compound & system & method & remark & result \\
\hline
amorphous SiO$_{2}$ slab bearing 4.1 OH per square nanometer of surface & band of the O-H stretch of OH bonded to Si (2 modes per cell) at the reacting site before the step O-H* + SiH3(NiPr2) → O-SiH3* + HNiPr2, supercell cross-section 1.5 nm² & GGA-PBEsol & such values missed their lab check in r2SCAN+rVV10; one small patch, and a learned potential made the glass & intensity-weighted average harmonic wavenumber 3741 cm-1 \\
alpha-Zr & structure optimized with r2SCAN & HSE06 + Boltzmann transport with a constant mean free path & the same calculation in r2SCAN missed its lab check & apparent carrier conc. n$_{Hall}$ at 295 K (from magnitude of avg. R$_{H}$) 4.08 ×10²² cm⁻³; μ$_{H}$/λ at 295 K (mean free path λ in nm) 0.999 cm²/(V s) \\